| compound | space group | functional | compression modulus [GPa] |
|---|---|---|---|
| ordered PtSi0.5Ge1.5 | Pn-3m | hybrid DFT (HSE06) | 142 |
| BaMn2Sb2O | P4/mmm | DFT (PBEsol) | 62 |
| RhCoP | P4/nmm | PET-OMat-S (machine-learned potential) | 224 |
| Ta4C3O | Pm-3m | SevenNet-0 (machine-learned potential) | 308 |